DFT results

| crystal | space group | system | theory | remark | principal component of A(¹⁷⁷Hf) with the smallest absolute value [MHz] | intermediate-magnitude principal value of the ¹⁷⁷Hf hyperfine tensor [MHz] | principal component of A(¹⁷⁷Hf) with the largest absolute value [MHz] |
|---|---|---|---|---|---|---|---|
| monoclinic HfO<sub>2</sub> | - | scandium on the hafnium site paired with the oxygen vacancy (Sc<sub>Hf</sub>–V<sub>O</sub>), charge +2, spin 1/2, on the O site with 3 Hf at a mean 2.08 Å, about C1 symmetry, nucleus: Hf with 7 O at 2.04 to 2.26 Å, 4.61 Å from the atom with the most spin | HSE06 hybrid DFT | the isotropic part lacks core polarization | 1.84 | 1.88 | 5.46 |
| HfZrO4 | Pc | Ga on Hf's site next to Ti on Hf's site, polar orthorhombic phase, Hf and Zr in alternate (001) planes, charge 0, spin 1/2, about C1 symmetry, nucleus: Hf with 7 O at 2.10 to 2.28 Å, 3.5 Å from the atom with the most spin | HSE06 hybrid DFT | hardly checked against measurements for such a metal; a lower, rearranged state exists; the isotropic part lacks core polarization | -13.1 | -13.9 | -14.7 |